Simulation summary

## Y2O3 with an amorphous structure, reaction Y-O + NH3 → Y-NH2 + H-O of one molecule with one Y-O bond, for one 2.44 Å bond chosen as representative, with 6 O around the Y under attack and 4 Y around the leaving O, at 100°, 106° and 142° to the bond
r2SCAN on r2SCAN+rVV10 geometries results
remark: barely checked against measurements; a learned potential made the glass; other bonds change too; probably about 0.2 eV too low, to judge by coupled cluster on molecules; the search is unsure in glasses with a metal; includes the molecule's move from another atom, where it may react more easily; the attacked bond doesn't fully break
E_TS − E(lowest state of the molecule beside the bond): 1.45 eV

## clean β-Ga2O3(010) surface, band of the symmetric Mo-O stretch of O bonded to Ga and Mo (mixed with the Ga-O stretch of O bonded to Ga and Mo; one mode per cell) at the reacting site after the step MoO2Cl2 → MoO2Cl* + Cl*, cell covering 1.4 square nanometres
rev-vdW-DF2 results
remark: other bonds also changed, which the equation doesn't show; the product may have lower forms
⟨d⟩ of the stretching bonds: 1.810 Å

## free-standing HfO2 slab (parent phase: monoclinic P21/c, orientation: (001), cation layers: 6), 2×1 cell, bare, doped with 1 N for O and 1 F for O per 53 Å² cell, dopants in the second cation layer
one-shot HSE06 on r2SCAN+rVV10 orbitals and geometries results
remark: not checked against measurements; the k-mesh can miss a band edge
ionization potential (IP) at the face nearest the dopants: 7.74 eV
E_vac − E_VBM at the far surface: 8.17 eV
χ (dopant-side surface): 2.76 eV
χ (surface far from the dopants): 3.19 eV
computed band gap E_g (counting any surface states): 4.98 eV

## Si0.5Ge0.5(100) passivated with OH on the Si end and H on the Ge end of every dimer, switching sides from one dimer to the next in the row, surface Si atom (bonded to O and 2 Ge, and to 2 O of the adsorbate; 0.8 Å below the adsorbate-free surface's top heavy atom) beside intact adsorbed RuO4, at a coverage of 0.82/nm²
r2SCAN on r2SCAN+rVV10 geometries results
remark: one random arrangement of the alloy; at best metastable, as a reacted form is lower; a bond of the surface opens
initial-state Bader charge of Si (no core hole): 2.17 e
atoms-in-molecules (AIM) charge on Si with the core vacancy present and its charge counted: 1.73 e